(10-10)-oriented β-Si3N4 with surface concentrations of 4.5 × 10¹⁴ NH2/cm² and 4.5 × 10¹⁴ NH/cm², surface N atom (bonded to 2 H and Si, and to Al of the adsorbate; donating an H bond to N; level with the adsorbate-free surface's top heavy atom; one of 2 alike) beside intact adsorbed AlCl3, surface coverage 0.76 nm⁻² / r²SCAN ΔSCF on r²SCAN+rVV10 geometries (remark: its lab check passed, but had no case like this) / core-level N 1s binding energy (from the vacuum level of the adsorbate-free surface, calibrated to one measured line): 403.18 eV / core-level N 1s binding-energy shift (relative to the substrate's own line): 1.83 eV / initial-state part of the N 1s shift (relative to the substrate's own line): 1.06 eV / final-state (screening) part of the N 1s shift (relative to the substrate's own line): 0.77 eV
an extra Ge atom in amorphous Ta40W35Si25, relaxed from the largest voids, mean over sites / r²SCAN (remark: a learned potential made the glass) / Bader charge of Ge (at the easiest hop's saddle): -0.86 e / Bader volume of Ge (at the easiest hop's saddle): 16.6 Å³ / magnetic moment of Ge (at the easiest hop's saddle): 0 μB / distance from Ge to its nearest atom (at the easiest hop's saddle): 2.38 Å
hydroxylated α-cristobalite SiO2(101) with 4.9 single silanols per nm², reaction O-Mn(EtCp)* + HCOOH → O-Mn(O2CH)* + EtCpH (co-reactant's ligand exchange; following O-H* + Mn(EtCp)2 → O-Mn(EtCp)* + EtCpH; the grafted Mn is bonded to one O and one OH of the surface), slab model with a 1.63 nm² lateral cell / r²SCAN+rVV10 / length of the new Mn-O bond in the product: 2.00 Å
SiHI2 adsorbed on Co/Si-terminated CoSi(100) precovered with 1.9 (Cp) per nm², 1.56 nm² cell / rev-vdW-DF2 (remark: this method missed its lab check on clean surfaces; the clean surface's cell may differ in width) / change in adsorption energy from the clean surface (positive if weaker): 0.23 eV
Te on Se's site beside a vacancy of Se in the same plane in free-standing monolayer 2H-WSe2 / r²SCAN+rVV10 (remark: not checked against measurements) / formation energy when neutral (from solid Te and solid Se): 3.74 eV
a single Pt adatom on graphene under 3% of biaxial tension / rev-vdW-DF2 (remark: the same calculation in r2SCAN+rVV10 missed its lab check on metal adatoms) / adsorption energy from the free atom (negative if bound): -2.080 eV
the gas-phase dissociative ionization e⁻ + Mg(NHMe)(NEtMe) → Mg(NHMe) + NEtMe⁺ (rearranged) + 2 e⁻ / CCSD(T)//ωB97X-D3(BJ) (remark: not checked against measurements) / thermochemical threshold energy at 0 K: 8.27 eV
amorphous Ga2O3, O atom (bonded to 3 Ga; 2.74 Å from the defect) at an O vacancy holding one H (charge -1; as H on metal; the missing O was bonded to 3 Ga; nearest metals Ga at 2.0 Å, Ga at 2.0 Å, Ga at 2.6 Å, Ga at 2.7 Å and Ga at 3.0 Å) / LAK on r²SCAN geometries (remark: such values missed their lab check; a learned potential made the glass; metals trap two of the electrons) / quadrupole coupling C_Q of ¹⁷O: 5.13 MHz